Simulation summary

[r2SCAN] Mg₃NiAg₂In₃ (P6̄2m): states at the Fermi level per eV per atom of its element (Ni 3d) = 0.57, states at the Fermi level per eV per atom of its element (Ag 4d) = 0.037, states at the Fermi level per eV per atom of its element (In 5s) = 0.10, states at the Fermi level per eV per atom of its element (In 5p) = 0.47
[r2SCAN] Nb12IrPt3 (Pmmm), 193Ir Mössbauer spectrum: isomer shift against Ir metal (Ir) = 1.69 mm/s